First-principles data

We ran r2SCAN+rVV10 on a free-standing (11-20) film of 10 cation layers cut from wurtzite (P63mc) GaN (with 3 H2O taken up on each face per 29 Å² cell) (remark: not checked against measurements) and found that its diagonal component of the surface stress tensor along the 5.19 Å cell edge (tension positive) is 1.23 N/m, its surface stress ⊥ 5.19 Å cell edge (+ tensile, − compressive) is 0.31 N/m and its surface shear stress magnitude along the 5.19 Å cell vector is 0.43 N/m.